| Formula | Space group | Theory | Lightness (L*) | Colour parameter a* | CIE b* | CIE 1976 a,b chroma |
|---|---|---|---|---|---|---|
| Ti3TaRu4 | I4/mmm | r2SCAN | 80 | 1 | -4 | 4 |
| Gd3CCl3 | I4132 | r2SCAN | 51 | 3 | 0.00 | 3 |
| ordered SnTa0.5Nb0.5S2 | P-6m2 | r2SCAN | 69 | 7 | 0.00 | 7 |
| SrIrO3 | C2/c | r2SCAN | 40 | 5 | -8 | 10 |
| SrIrGa2 | R-3m | r2SCAN | 79 | 1 | 2 | 2 |
| La2Pd3AuGa4 | P-4m2 | r2SCAN | 82 | 0.00 | 10 | 10 |
| Pd3PtB2 | Pm | r2SCAN | 72 | 2 | 0.00 | 2 |
| BaYZn4 | P6/mmm | r2SCAN | 74 | -1 | 7 | 7 |
| LaPt4Ga2Al | R-3m | r2SCAN | 83 | -1 | 12 | 12 |
| LaCuGe | P63/mmc | r2SCAN | 71 | 5 | 2 | 5 |
| SrLaSeS | R3m | r2SCAN+rVV10 | 42 | 5 | 11 | 12 |
| Sc5Ru4Rh | P4/mmm | r2SCAN | 69 | -6 | 1 | 6 |
| Ir2ZrIn | I4/mmm | r2SCAN | 76 | 0.00 | -3 | 3 |
| Mg6Ni5 | Immm | r2SCAN | 77 | 9 | 8 | 12 |
| Ti5Al2C3 | R-3m | r2SCAN | 73 | 2 | -2 | 2 |
| La3Ni8Ag | R3m | r2SCAN | 79 | -1 | 3 | 3 |
| CeFeSiN | P4/nmm | r2SCAN | 71 | 3 | 4 | 5 |
| Mg2Ag2In | C2/c | r2SCAN | 87 | 1 | -5 | 5 |
| ordered Mg1.5Zn1.5Ga4 | Immm | r2SCAN | 90 | 0.00 | -1 | 1 |
| NdAgSn | P63mc | r2SCAN | 78 | 0.00 | 7 | 7 |
| C14 Laves phase NbFe2 | P63/mmc | r2SCAN | 82 | -1 | 3 | 3 |
| LaZn2 | P6/mmm | r2SCAN | 83 | -5 | 4 | 7 |
| Mg2Ni2Zn | Immm | r2SCAN | 81 | -2 | 8 | 8 |
| half-Heusler LiInGe | F-43m | r2SCAN | 74 | 1 | 0.00 | 1 |
| Ho5S7 | C2/m | r2SCAN | 46 | 1 | -9 | 9 |
| TiIr2Pt | P4/mmm | r2SCAN | 84 | 1 | -2 | 2 |
| ScNiSn2 | Cmcm | r2SCAN | 77 | 1 | -2 | 2 |
| Y2IrPdGa4 | Amm2 | r2SCAN | 76 | -1 | 7 | 7 |
| BaPt2Cu | R-3m | r2SCAN | 72 | 5 | 0.00 | 5 |
| CaLaAu4 | I-4m2 | r2SCAN | 76 | -3 | 4 | 5 |
| Mg2Zr | Cmcm | r2SCAN | 83 | 0.00 | -1 | 1 |
| Mn2Fe3 | P4/mmm | r2SCAN | 83 | -3 | 3 | 4 |